Formula & Case & Method & Remark & Bader atomic charge Q of the attacked tin centre [e] & Atoms-in-molecules (AIM) net charge of the leaving oxygen [e] \\
\hline
amorphous ZnSnO3 & reaction Sn-O + H2O → Sn-OH + H-O of one molecule with one Sn-O bond, at one 2.02 Å bond picked for a low transition state, with the attacked Sn bonded to 5 O, and the leaving O to 1 Zn and 2 Sn at angles of 117° and 141° to the bond, before the molecule comes & r2SCAN+rVV10 & a learned potential made the glass & 2.50 & -1.28 \\